DFT results

trigonal BeTlSbCl6 [P3], sheet, 2-layer-thick film by HSE06 → CBM effective mass 6.38 m_e
monoclinic SrAgCrTe3 [P2_1/m], (010) slab, t_film = 8.4 Å by LDA+U → magnetic moment per atom 0.5 μB per atom
tetragonal RuPtAl2 [P4/mmm], neutral Pt antisite on the Al site (PtAl), supercell size: 32 atoms, reference: pure elements by PET-MAD-S 1.6 (machine-learned potential) → E_f 2.5 eV
Pb5SnTe6 [C2/m], (010) surface, 13.6 Å film by r2SCAN → IP 4.7 eV
tetragonal Ti3TaRu2 [P4/mmm], Nb on the Ta site (NbTa), site fraction 1/4 by HSE06 → DOS near EF (about ±0.4 eV) 0.476 states/eV per atom
V5GaGe2 [I4/mcm], (101) surface, 6.4 Å film by r2SCAN → DOS near EF (about ±0.2 eV) 0.952 states/eV per atom
rhombohedral NbSn2S6 [R-3] by PBEsol+DMFT → largest screened d-shell local moment in the paramagnetic phase 0.207 Bohr magnetons, largest equal-time local magnetic moment of any d shell 1.660 Bohr magnetons, quasiparticle mass enhancement factor m*/mb 1.126
tetragonal Sc4Co3Zn [P4/mmm] by PBEsol → DOS near EF (about ±0.4 eV) 0.565 states/eV per atom, spin polarisation of the electronic states near the Fermi level 1.70 %, maximum atom-resolved spin moment 0.423 Bohr magnetons
SrAuCuSi2 [I-4m2], (100) surface, 4.2 Å film by r2SCAN → γ_surf 1.0 J m-2
monoclinic MnPd4Pt [C2/m] by r2SCAN (remark: not the ground state) → calculated density 12.50 g/cm3, average distance from each atom to its closest neighbor 2.755 Å, cell parameter a 4.778 Å, length of lattice vector b 8.343 Å, lattice constant c 4.770 Å, conventional unit cell angle β 109.3 degrees
W2IrPt [P4/mmm] by OFR2 → DOS near EF (about ±0.2 eV) 0.576 states/eV per atom, mean magnitude of the group velocity on the Fermi surface 4.969 10⁵ m/s
tetragonal Zr2TaRh [P4/mmm], (110) slab, t_film = 4.6 Å by PBEsol → work function 3.8 eV